Calculated properties

At the PET-OMAD-S+D3(BJ) (machine-learned potential) level, 2H-SnS$_2$ shows a bulk modulus of 44 GPa. In the lab, it shows a bulk modulus of 27.9 GPa.
At the PBE level, Al4 As1 Sb3 (P$\bar{4}$3m) shows a bulk modulus of 52 GPa.
According to PET-OMat-S (machine-learned potential), In1 Ni1 Sn1 (F$\bar{4}$3m) has a bulk modulus of 78 GPa.
At the PBE level, Ga (Cmce) shows a bulk modulus of 49 GPa. Experimentally, it has a bulk modulus of 57 GPa (298 K).